First-principles data

B2 VRu in Pm$\bar{3}$m, under biaxial strain of +3% in the (110) plane, other dimensions fixed by r²SCAN => mean nearest-neighbour (NN) spacing 2.612 angstrom, shortest V–neighbor distance in the first coordination shell 2.612 angstrom, first-shell V bond distance (max.) 2.664 angstrom
rhombohedral ordered In$_{0.5}$Ga$_{2.5}$BSb$_4$ in R3m, -3% axial strain along [11$\bar{2}$0] at fixed cross-section by r²SCAN => mean nearest-neighbour (NN) spacing 2.501 angstrom, shortest Ga–neighbor distance in the first coordination shell 2.579 angstrom, first-shell Ga bond distance (max.) 2.631 angstrom
tetragonal GeO$_2$, shear strain of +2.25% between the [001] and [110] directions by HSE => mean nearest-neighbour (NN) spacing 1.864 angstrom, shortest O–neighbor distance in the first coordination shell 1.856 angstrom, first-shell O bond distance (max.) 1.910 angstrom
orthorhombic CrAu$_5$ in Cmmm, under biaxial strain of -2.25% in the (001) plane, other dimensions fixed by r²SCAN => mean nearest-neighbour (NN) spacing 2.819 angstrom, shortest Cr–neighbor distance in the first coordination shell 2.822 angstrom, first-shell Cr bond distance (max.) 2.863 angstrom
tetragonal Ta$_2$Cu in I4/mmm, at the lattice parameters of Ta$_2$Pt by r²SCAN => mean nearest-neighbour (NN) spacing 2.826 angstrom, average distance from the Cu site to its 12 nearest neighbors 2.829 angstrom
LiSr2NTe in P4/mmm, on the lattice of LiCa2NTe by r²SCAN => mean nearest-neighbour (NN) spacing 2.480 angstrom, average distance from the Sr site to its 2 nearest neighbors 2.444 angstrom
rhombohedral ScNaSSe in R3m, at the lattice parameters of ScAgSSe by HSE => mean nearest-neighbour (NN) spacing 2.577 angstrom, average distance from the Na site to its 4 nearest neighbors 2.716 angstrom
orthorhombic Pt$_2$AuZn in Pmm2, at the lattice parameters of Pt$_2$CuZn by r²SCAN => mean nearest-neighbour (NN) spacing 2.621 angstrom, average distance from the Au site to its 12 nearest neighbors 2.715 angstrom
orthorhombic Zr$_2$Hf$_2$CoIrSi$_4$ in C222, at the lattice parameters of Zr$_2$Ta$_2$CoIrSi$_4$ by r²SCAN => mean nearest-neighbour (NN) spacing 2.475 angstrom, average distance from the Hf site to its 8 nearest neighbors 2.621 angstrom
tetragonal Cs$_2$KZrOH$_5$ in I4mm, +1% axial strain along [100] at fixed cross-section by r²SCAN => mean nearest-neighbour (NN) spacing 2.321 angstrom, shortest Cs–neighbor distance in the first coordination shell 3.243 angstrom, first-shell Cs bond distance (max.) 3.481 angstrom
hexagonal KBeAs in P$\bar{6}$m2, at the lattice parameters of KBeP by r²SCAN => mean nearest-neighbour (NN) spacing 2.559 angstrom, average distance from the As site to its 3 nearest neighbors 2.156 angstrom
RbLi2VO4 in I-42m, tetragonal, using the KLi2VO4 cell parameters by r²SCAN => mean nearest-neighbour (NN) spacing 1.914 angstrom, average distance from the Rb site to its 4 nearest neighbors 2.605 angstrom
NiMgZn5 in P4/mmm, on the lattice of NiAgZn5 by r²SCAN => mean nearest-neighbour (NN) spacing 2.504 angstrom, average distance from the Mg site to its 12 nearest neighbors 2.784 angstrom
NbNiB4 in Cmmm, on the lattice of ZrNiB4 by GGA-PBEsol => mean nearest-neighbour (NN) spacing 1.900 angstrom, average distance from the Nb site to its 14 nearest neighbors 2.567 angstrom
tetragonal Ba$_2$BeN$_2$ in I4/mmm, +1.5% axial strain along [100] at fixed cross-section by r²SCAN => mean nearest-neighbour (NN) spacing 2.005 angstrom, shortest N–neighbor distance in the first coordination shell 1.546 angstrom, first-shell N bond distance (max.) 1.546 angstrom
cubic Ca$_3$PbF$_8$ in Pm$\bar{3}$m, under biaxial strain of +1.6% in the (001) plane, other dimensions fixed by r²SCAN => mean nearest-neighbour (NN) spacing 2.417 angstrom, shortest F–neighbor distance in the first coordination shell 2.407 angstrom, first-shell F bond distance (max.) 2.929 angstrom